When the Li₃UO₄(100) surface (I4/mmm) (4.4 Å thin film) is calculated with TASK, the ionization potential (IP) is 2.20 eV.
We ran r²SCAN+rVV10 on the Sc₂V₃O₈(100) surface (C2/m) (9.9 Å thin film) and found that its ionization potential (IP) is 1.71 eV.
When a sheet of TiSn2S6 is calculated with DFT-PBEsol, the ionization potential (IP) is 6.68 eV.
We ran r²SCAN+rVV10 on the (110) surface of Fr3FeF6 (Fm-3m) (10.1 Å film) and found that its ionization potential (IP) is 5.51 eV.
When the (001) surface of PbO2 (Pnma) (11.3 Å film) is calculated with DFT (r2SCAN), the ionization potential (IP) is 7.92 eV.
We ran DFT-PBEsol on the BiAlTe₃(010) surface (P2₁/m) (4.1 Å thin film) and found that its ionization potential (IP) is 5.45 eV.
We ran hybrid DFT (HSE06) on the K₃LaBr₆(11-20) surface (R-3) (8.2 Å thin film) and found that its ionization potential (IP) is 6.90 eV.
When the (010) surface of CdZnTe2 (Pmc21) (7.7 Å film) is calculated with hybrid DFT (HSE06), the ionization potential (IP) is 5.72 eV.
We ran hybrid DFT (HSE06) on the Cd₄FeOSe₄(100) surface (I-4) (13.6 Å thin film) and found that its ionization potential (IP) is 6.13 eV.
We ran hybrid DFT (HSE06) on the LiSrBi(100) surface (P4/nmm) (4.8 Å thin film) and found that its ionization potential (IP) is 3.17 eV.
When the NaTaN₂(110) surface (I-42d) (15.0 Å thin film) is calculated with TASK, the ionization potential (IP) is 3.55 eV.
When the Ga₄AlN₃P₂(100) surface (C2) (3.8 Å thin film) is calculated with hybrid DFT (HSE06), the ionization potential (IP) is 4.97 eV.